Simulation summary

With r2SCAN+rVV10, we obtain for an adsorbed Sn2 cluster on fully H-capped 4H-SiC(0001) (one Si–H bond per top-layer Si) (lowest flat-lying form) a shortest Sn-Sn internuclear distance in the cluster of 2.76 Å, a d_min to surface H of 2.70 Å, a sum of the Bader charges of the cluster atoms of 0.05 e, a Hirshfeld-partitioned net spin moment on the supported cluster of 1.8 μB and an E_adh (vs. isolated cluster at its as-adsorbed geometry, positive if bound) of 0.31 eV.
Calculations on a 5-atom Sn cluster on Mo(110), with half a layer of O in threefold hollows (2×1) (lowest heaped or upright form) with r2SCAN+rVV10 yield a shortest Sn-Sn internuclear distance in the cluster of 2.93 Å, a d_min to surface O of 2.24 Å, a sum of the Bader charges of the cluster atoms of 1.03 e, a Hirshfeld-partitioned net spin moment on the supported cluster of 0.0 μB and an E_adh (vs. isolated cluster at its as-adsorbed geometry, positive if bound) of 8.21 eV.
With r2SCAN+rVV10, we obtain for Sn_2 cluster on the clean GaAs(110) surface (lowest heaped or upright form) a shortest Sn-Sn internuclear distance in the cluster of 2.75 Å, a d_min to surface Ga of 2.75 Å, a sum of the Bader charges of the cluster atoms of 0.24 e, a Hirshfeld-partitioned net spin moment on the supported cluster of 1.7 μB and an E_adh (vs. isolated cluster at its as-adsorbed geometry, positive if bound) of 1.81 eV.
With r2SCAN+rVV10, we obtain for a 5-atom Sn cluster on monolayer MoTe2 (lowest heaped or upright form) a shortest Sn-Sn internuclear distance in the cluster of 2.82 Å, a d_min to surface Te of 3.17 Å, a sum of the Bader charges of the cluster atoms of 0.08 e, a Hirshfeld-partitioned net spin moment on the supported cluster of 0.0 μB and an E_adh (vs. isolated cluster at its as-adsorbed geometry, positive if bound) of 0.94 eV.
With r2SCAN+rVV10, we obtain for Sn5 cluster on defective freestanding 1L-MoS₂, with 1 of every 16 top-face S atoms missing (lowest flat-lying form) (remark: the flat form isn't level) a shortest Sn-Sn internuclear distance in the cluster of 2.97 Å, a d_min to surface S of 2.61 Å, a sum of the Bader charges of the cluster atoms of 1.26 e, a Hirshfeld-partitioned net spin moment on the supported cluster of 0.0 μB and an E_adh (vs. isolated cluster at its as-adsorbed geometry, positive if bound) of 4.65 eV.